We ran PBEsol on orthorhombic Hf3Ti2W in Cmmm (remark: doubtful: the cell and its end members may not have kept one structure) and found that its energy of mixing from Ti5W and Hf5W in the Cmmm structure is 39.78 meV/atom.